Computed values

formula & symmetry & system & method & result \\
\hline
Li$_6$PO$_5$I & F$\bar{4}$3m & +3% equibiaxial strain in (001) & HSE06 hybrid DFT & calculated direct gap E$_g$,dir 6.706 eV; directionally averaged hole effective mass (harmonic mean) 2.664 m_0; E$_{strain}$ 6.775 meV atom⁻¹; mean in-plane normal stress in the tension-positive convention 3.332 GPa \\
Ga7N3As4 & R3m & at 8 GPa & r2SCAN meta-GGA & volume 16.3 Å³/atom \\